PBE gives an ultrathin sheet of tantalum disulphide (two layers, parallel, S over Ta) a work function φ of 5.08 eV.

PBE+D3(BJ) gives an ultrathin sheet of germanium(IV) selenide (two layers, parallel, Se over a deeper Se) a work function φ of 5.53 eV.

r²SCAN+rVV10 gives a sheet of IrO2 (two layers, turned 180°, O over a deeper O) a work function φ of 6.67 eV.

optB88-vdW predicts that an ultrathin sheet of Pt3Se4Te2 (two layers, turned 180°, Se over Te) (remark: doubtful) has a work function φ of 5.46 eV.

LDA gives a sheet of VS2 (two layers, turned 180°, S over V) (remark: doubtful) a work function φ of 6.28 eV.

PW91 predicts that an ultrathin sheet of PtClBr (two layers, turned 180°, Br over Pt) (remark: doubtful) has a work function φ of 5.32 eV.

LDA predicts that a sheet of In2Te3 (two layers, parallel, Te over a deeper Te) has a work function φ of 5.42 eV.

rev-vdW-DF2 predicts that an ultrathin sheet of MgSiS3 (two layers, turned 180°, S over S) (remark: doubtful) has a work function φ of 5.16 eV.

PBEsol gives a sheet of GeBi2SeTe3 (two layers, turned 180°, Te over Se) (remark: doubtful) a work function φ of 4.24 eV.

LDA gives an ultrathin sheet of niobium(IV) sulfide (two layers, turned 180°, S over S) a work function φ of 6.39 eV.

PBE+D3(BJ) gives an ultrathin sheet of NbSeTe (two layers, turned 180°, Se over a hollow) (remark: doubtful) a work function φ of 5.00 eV.

PBEsol predicts that an ultrathin sheet of ZrSeTe has a work function φ of 4.96 eV.

LDA predicts that an ultrathin sheet of SnSTe (remark: doubtful) has a work function φ of 5.71 eV.

r²SCAN+D3(BJ) predicts that an ultrathin sheet of Ge2P2Te (two layers, parallel, P over P) has a work function φ of 5.16 eV.

PBE predicts that an ultrathin sheet of GeSb2Se4 (two layers, parallel, Se over a deeper Se) (remark: doubtful) has a work function φ of 5.59 eV.

r2SCAN predicts that an ultrathin sheet of zinc aluminum sulfide (two layers, turned 180°, S over S) (remark: doubtful) has a work function φ of 3.02 eV.